Calculated properties

Compound; Case; Method; Remark; Result
clean (100)-oriented TiN surface; "reaction Ru(tmm)(CO)3 → Ru(tmm)(CO)2* + CO* (Ru(tmm)(CO)3 = tricarbonyl(trimethylenemethane)ruthenium) at a full inhibitor layer of 1,3-dimethylimidazol-2-ylidene (bound by IMe → C5H7N2* + ½ H2; 3.4 per nm²), less one molecule per cell,, 1.78 nm² cell"; optB88-vdW//r2SCAN+rVV10; "not checked against measurements; its electronic state is in doubt"; reaction energy from the separated reactants to the adsorbed products -0.30 eV
clean amorphous HfO₂; reaction HfCp(NMe2)3 → Hf(C5H5)(NMe2)2* + NMe2* (HfCp(NMe2)3 = (cyclopentadienyl)tris(dimethylamido)hafnium), 1.19 nm² cell, gas at 10 Pa; transition-state theory on optB88-vdW//r2SCAN+rVV10; "r2SCAN+rVV10 missed its lab check on sticking probabilities; one patch of a glass that a learned potential made"; "log10 of the backward rate constant (s⁻¹) at 250 °C 0.0; log10 of the reaction probability per surface collision at 250 °C 0.0"
amorphous SiO2 with 4.1 OH per nm²; "reaction O-[C3H9Si]* + GaCl3 → O-GaCl2* + [C3H9Si]Cl at a full inhibitor layer of (dimethylamino)trimethylsilane (bound by SiMe3(NMe2) + H* → SiC3H9* + C2H7N; 2.8 per nm²), 1.45 nm² cell, gas at 10 Pa"; transition-state theory on HSE06-D3(BJ)//r2SCAN+rVV10; "not checked against measurements; one patch of a glass that a learned potential made; the slab has a lower form; with estimated vibrations"; "log10 of the net turnover frequency in s⁻¹ at 150 °C, neglecting competing reactions -12.0; log10 of the net turnover frequency in s⁻¹ at 250 °C, neglecting competing reactions -9.9; log10 of the net turnover frequency in s⁻¹ at 350 °C, neglecting competing reactions -8.5"
W (110), bare; "reaction WF6 → WF5* + F* at a full inhibitor layer of butanethiol (bound by BuSH → C4H9S* + ½ H2; 6.1 per nm²), 1.48 nm² cell, gas at 10 Pa"; transition-state theory on rev-vdW-DF2//r2SCAN+rVV10; "not checked against measurements; from a constrained structure, not a true saddle; its electronic state is in doubt; the adsorbed precursor is ionized, so this holds only at about one per cell; the inhibitors move aside, over an unknown barrier; the top may be a constrained point on the way into the layer; with estimated vibrations"; "Arrhenius activation energy of the surface reaction starting from the adsorbed state at 400 °C 3.37 eV; decadic logarithm of the rate coefficient in s⁻¹ for reaction out of the adsorbed state at 400 °C -13.0"
Ru (0001), bare; "reaction Ru(EtCp)2 → C14H17Ru* + H* (by C-H scission; Ru(EtCp)2 = bis(ethylcyclopentadienyl)ruthenium) at a full inhibitor layer of (diethylamino)trimethylsilane (bound by SiMe3(NEt2) → SiC7H18N* + ½ H2; 1.9 per nm²), 1.57 nm² cell"; r2SCAN+rVV10; the inhibitors move aside, over an unknown barrier; "reacting C···H separation at the transition state 1.59 angstrom; reacting H···Ru separation at the transition state 1.67 angstrom; reacting C···Ru separation at the transition state 2.33 angstrom"